First-principles data

When a nearest-neighbor Mg(Hf)–Ti(Hf) pair in monoclinic hafnium dioxide (charge -1, spin 1/2, about C1 symmetry, nucleus: Hf with 7 O at 2.05 to 2.23 Å, 2.23 Å from the atom with the most spin) is calculated with DD-PBE0 on HSE06 geometries (remark: this charge is never the stable one; the isotropic part lacks core polarization), the A_iso(¹⁷⁷Hf) is -16.8 MHz and the ¹⁷⁷Hf anisotropic hyperfine parameter b (A∥ = a + 2b) is -0.55 MHz.